{"formula": "H transfer to the surface (AlH(CH3)2* → Al(CH3)2* + H*) on the Al-terminated Al3Ta(110) slab with a preadsorbed I layer of 5.7 atoms nm⁻²", "case": "slab area 1.4 × 10⁻¹⁴ cm² per cell", "xc": "harmonic transition-state theory on r2SCAN+rVV10//rev-vdW-DF2", "remark": "the same calculation in rev-vdW-DF2 missed its lab check on clean surfaces' barriers; an adsorbed state may be short-lived", "log10 of the forward rate constant in s⁻¹ (200 °C)": 8.4, "log10 of the forward rate constant in s⁻¹ (300 °C)": 9.0, "log10 of the forward rate constant in s⁻¹ (400 °C)": 9.5, "log10 of the backward rate constant in s⁻¹ (300 °C, per site at unit coverages)": 5.0}
{"formula": "reaction CoCp2* → Co(cyclo[CCHCHCHCH])(Cp)* + H* on Co/Si-terminated CoSi(100) precovered with 2.6 N(CH3)2 per nm²", "case": "slab area 1.56 × 10⁻¹⁴ cm² per cell", "xc": "harmonic transition-state theory on optB88-vdW//rev-vdW-DF2", "remark": "the same calculation in rev-vdW-DF2 missed its lab check on clean surfaces' barriers; may be too fast, as any rise to the separated fragments isn't counted", "log10 of the forward rate constant in s⁻¹ (200 °C)": 9.5, "log10 of the forward rate constant in s⁻¹ (300 °C)": 10.0, "log10 of the forward rate constant in s⁻¹ (400 °C)": 10.4}